First-principles data

GW (G0W0@r²SCAN) run on antifluorite Mg2C(111) slab, thickness t = 12.5 Å finished: computed minimum vertical band gap = 1.655 eV
HISS run on SnGeO4 (space group Pmmm) finished: computed minimum vertical band gap = 3.986 eV
HSEsol run on CdHg2SeO6(100) slab (space group #2), thickness t = 11.9 Å finished: computed minimum vertical band gap = 2.893 eV
rev-vdW-DF2 run on KNa2Sb(110) slab (space group #225), thickness t = 5.4 Å finished: computed minimum vertical band gap = 0.251 eV; vs measured: bulk KNa2Sb (Fm-3m): band gap 1.0 eV
HSE06 run on CsH2N, (110)-oriented film, film thickness ~10 Å, plane indexed on the ordered lattice, Li replacing the outermost H atoms finished: computed minimum vertical band gap = 0.670 eV
r²SCAN+rVV10 run on NaLuO2 (space group R-3m), (10-10) surface, 3.8 Å film finished: computed minimum vertical band gap = 0.792 eV
HSE06 run on KSnH(010) slab (space group #11), thickness t = 9.2 Å finished: computed minimum vertical band gap = 0.711 eV
HSE06 run on Cd2SnSiAs4 (space group I-4), (100) surface, 6.0 Å film finished: computed minimum vertical band gap = 1.573 eV
HSE06 run on MgZn3SeTe3(010) slab (space group #8), thickness t = 10.7 Å finished: computed minimum vertical band gap = 2.721 eV
HISS run on Mg2ZnN2(100) slab (space group #12), thickness t = 9.3 Å finished: computed minimum vertical band gap = 2.493 eV
HSE06 run on Hg2Zn3Te5 (space group R3m) finished: computed minimum vertical band gap = 0.935 eV
GW (G0W0@PBE) run on NbSe2Cl2 (space group #2), two-dimensional structure, 1 ML finished: computed minimum vertical band gap = 2.735 eV
HSE06 run on NaSe(11-20) slab (space group #194), thickness t = 11.6 Å finished: computed minimum vertical band gap = 1.581 eV
PBEsol run on LiBeN(001) slab (space group #14), thickness t = 7.1 Å finished: computed minimum vertical band gap = 1.563 eV
HSE06 run on GaAl3AsSb3(11-20) slab (space group #156), thickness t = 4.3 Å finished: computed minimum vertical band gap = 2.287 eV
PBEsol run on MgHg4STe4(100) slab (space group #119), thickness t = 4.5 Å finished: computed minimum vertical band gap = 0.845 eV
r²SCAN+SOC run on HgZnS2 (space group Pna21) finished: computed minimum vertical band gap = 1.058 eV
HSE06 run on CaCuBi(010) slab (space group #62), thickness t = 6.9 Å finished: computed minimum vertical band gap = 0.491 eV
HSE06 run on RbSr2BiO5(100) slab (space group #71), thickness t = 8.5 Å finished: computed minimum vertical band gap = 2.766 eV
HISS run on Hf2N2Se(11-20) slab (space group #194), thickness t = 5.4 Å finished: computed minimum vertical band gap = 2.651 eV
HSE06 run on TiGeO4 (space group #119) finished: computed minimum vertical band gap = 4.342 eV
r²SCAN run on CsSrBiBr6 (space group P312), (11-20) surface, 3.8 Å film finished: computed minimum vertical band gap = 2.807 eV
HISS run on InAl2NP2(100) slab (space group #119), thickness t = 7.5 Å finished: computed minimum vertical band gap = 1.729 eV
HSE06 run on Pb3CdS2Se2(11-20) slab (space group #166), thickness t = 6.2 Å finished: computed minimum vertical band gap = 1.094 eV
r²SCAN+SOC run on Mg3S2Se(100) slab (space group #71), thickness t = 9.3 Å finished: computed minimum vertical band gap = 1.814 eV
r²SCAN run on YbF3, (010)-oriented film, slab thickness of about 10 Å (remark: 4f levels left out) finished: computed minimum vertical band gap = 7.840 eV
HSE06 run on SnTaO3(100) slab (space group #5), thickness t = 7.7 Å finished: computed minimum vertical band gap = 1.131 eV
HSE06 run on Pb7S2Se2Te3(100) slab (space group #2), thickness t = 8.9 Å finished: computed minimum vertical band gap = 0.986 eV
HSE06 run on RbBeF3(001) slab (space group #19), thickness t = 12.5 Å finished: computed minimum vertical band gap = 8.319 eV
HSEsol run on Zn3SSeTe(100) slab (space group #44), thickness t = 6.0 Å finished: computed minimum vertical band gap = 2.360 eV
HSE06 run on In3Al2P4As (space group #44) finished: computed minimum vertical band gap = 1.942 eV
r²SCAN run on Pt3SSe3Te2(010) slab (space group #8), thickness t = 3.9 Å finished: computed minimum vertical band gap = 1.055 eV